DFT results

Within r2SCAN+rVV10, AcBi2Na3S6 (space group C2/m) is found to have an electrons per atom (filled shells, S 3p) of 4.8 and a band centre from the valence band top (filled shells, S 3p) of -1.65 eV.

BaHfS3 (space group R-3) was studied in r2SCAN+rVV10, where its hole mass (in the ab plane) equals 1.8 m_e and its hole mass (along c) equals 0.93 m_e.